Computed values

At the r²SCAN+rVV10 level, monoclinic MgGe2Se5 in C2/m, no. 12 shows a mean atomic volume of 25.1 Å³/atom.
According to HSE06 hybrid DFT, SbCNS3F6 in P-1 has a calculated E_gap of 1.12 eV.
At the r²SCAN+rVV10 level, Sb2SiS5 in P21212 shows a heat of formation of -0.45 eV atom⁻¹.
According to r²SCAN+DMFT at 600 K with a fixed double counting, orthorhombic MnTiSi2 in Pbam, no. 55 (double counting: fixed, bands: r2scan, kelvin: 600) has a magnetic-ion contribution to the states at the poorer edge of the DMFT gap (0 if there is no gap or a wide band sets it) of 0.00 %.